Task: estimate the r2SCAN result for orthorhombic Ti$_{2}$Rh$_{5}$Pt in Pbam.
Answer: mean Bader charge (Ti) 1.58 e, mean Bader charge (Rh) -0.46 e and mean Bader charge (Pt) -0.84 e

Q: What does r2SCAN give for PrNdO2Cl2 in P4mm?
A: The mean Bader charge (Pr) is 2.19 e, the mean Bader charge (Nd) is 2.18 e, the mean Bader charge (O) is -1.38 e and the mean Bader charge (Cl) is -0.80 e.

Task: estimate the r2SCAN result for monoclinic FePSe in P2$_{1}$/c.
Answer: mean Bader charge (Fe) 0.47 e, mean Bader charge (P) -0.13 e and mean Bader charge (Se) -0.34 e

Q: What does r2SCAN give for tetragonal Zr$_{2}$SnSb$_{2}$ in P4/mbm?
A: The mean Bader charge (Zr) is 1.34 e, the mean Bader charge (Sn) is -0.51 e and the mean Bader charge (Sb) is -1.09 e.

Task: estimate the r2SCAN+U result for monoclinic Rb$_{2}$CaNpO$_{4}$ in P2/m.
Answer: mean Bader charge (Rb) 0.81 e, mean Bader charge (Ca) 1.56 e, mean Bader charge (Np) 2.40 e and mean Bader charge (O) -1.39 e

Task: estimate the r2SCAN result for tetragonal MgZrP in P4/nmm.
Answer: mean Bader charge (Mg) 1.58 e, mean Bader charge (Zr) 0.60 e and mean Bader charge (P) -2.18 e

Task: estimate the r2SCAN result for orthorhombic NaCdAlF$_{6}$ in Pnma.
Answer: mean Bader charge (Na) 0.92 e, mean Bader charge (Cd) 1.53 e, mean Bader charge (Al) 2.64 e and mean Bader charge (F) -0.85 e

Task: estimate the r2SCAN result for trigonal La$_{2}$Rh$_{12}$Sb$_{7}$ in P$\bar{3}$.
Answer: mean Bader charge (La) 1.60 e, mean Bader charge (Rh) -0.48 e and mean Bader charge (Sb) 0.37 e

Task: estimate the r2SCAN result for monoclinic La$_{3}$RuGe in Pm.
Answer: mean Bader charge (La) 1.13 e, mean Bader charge (Ru) -1.51 e and mean Bader charge (Ge) -1.89 e

Q: What does r2SCAN give for cubic Rb$_{2}$CaZnF$_{6}$ in Fm$\bar{3}$m?
A: The mean Bader charge (Rb) is 0.90 e, the mean Bader charge (Ca) is 1.66 e, the mean Bader charge (Zn) is 1.51 e and the mean Bader charge (F) is -0.83 e.

Task: estimate the r2SCAN result for tetragonal Mg$_{3}$RhIn$_{4}$ in I4/mmm.
Answer: mean Bader charge (Mg) 1.49 e, mean Bader charge (Rh) -1.12 e and mean Bader charge (In) -0.84 e

Q: What does r2SCAN give for orthorhombic Ca$_{3}$Zn$_{4}$Ga$_{4}$ in Immm?
A: The mean Bader charge (Ca) is 1.39 e, the mean Bader charge (Zn) is -0.34 e and the mean Bader charge (Ga) is -0.70 e.

Q: What does r2SCAN give for CaIr3Ge2 in P6/mmm?
A: The mean Bader charge (Ca) is 1.48 e, the mean Bader charge (Ir) is -0.78 e and the mean Bader charge (Ge) is 0.43 e.

Q: What does r2SCAN give for rhombohedral VMnRu$_{4}$Si$_{2}$ in R$\bar{3}$m?
A: The mean Bader charge (V) is 1.25 e, the mean Bader charge (Mn) is 0.82 e, the mean Bader charge (Ru) is -0.74 e and the mean Bader charge (Si) is 0.44 e.

Q: What does r2SCAN+U give for CsKNpCl6 in P-31c?
A: The mean Bader charge (Cs) is 0.89 e, the mean Bader charge (K) is 0.90 e, the mean Bader charge (Np) is 2.36 e and the mean Bader charge (Cl) is -0.69 e.

Task: estimate the r2SCAN result for hexagonal BaCaSn in P$\bar{6}$2m.
Answer: mean Bader charge (Ba) 1.15 e, mean Bader charge (Ca) 1.29 e and mean Bader charge (Sn) -2.45 e

Q: What does r2SCAN give for trigonal La$_{6}$Ge$_{2}$VS$_{14}$ in P3?
A: The mean Bader charge (La) is 1.95 e, the mean Bader charge (Ge) is 1.44 e, the mean Bader charge (V) is 1.31 e and the mean Bader charge (S) is -1.13 e.

Task: estimate the r2SCAN result for C14 TaCo2 in P63/mmc.
Answer: mean Bader charge (Ta) 0.92 e and mean Bader charge (Co) -0.46 e

Task: estimate the r2SCAN result for hexagonal Zr$_{5}$Al$_{4}$ in P6$_{3}$/mcm.
Answer: mean Bader charge (Zr) 0.84 e and mean Bader charge (Al) -1.05 e

Task: estimate the r2SCAN+U+rVV10 result for Cs2MnAuBr6 in I4/mmm.
Answer: mean Bader charge (Cs) 0.86 e, mean Bader charge (Mn) 1.33 e, mean Bader charge (Au) 0.47 e and mean Bader charge (Br) -0.59 e

Task: estimate the r2SCAN result for tetragonal Zr$_{4}$ReZn$_{3}$ in P4/mmm.
Answer: mean Bader charge (Zr) 1.25 e, mean Bader charge (Re) -1.78 e and mean Bader charge (Zn) -1.07 e

Task: estimate the r2SCAN result for orthorhombic SrSc$_{4}$S$_{6}$ in Cmcm.
Answer: mean Bader charge (Sr) 1.53 e, mean Bader charge (Sc) 1.76 e and mean Bader charge (S) -1.43 e

Q: What does r2SCAN+rVV10 give for In3IBr2 in I4/mmm?
A: The mean Bader charge (In) is 0.68 e, the mean Bader charge (I) is -0.61 e and the mean Bader charge (Br) is -0.72 e.

Q: What does r2SCAN give for cubic TiVRuAl in F$\bar{4}$3m?
A: The mean Bader charge (Ti) is 1.24 e, the mean Bader charge (V) is 0.41 e, the mean Bader charge (Ru) is -2.72 e and the mean Bader charge (Al) is 1.07 e.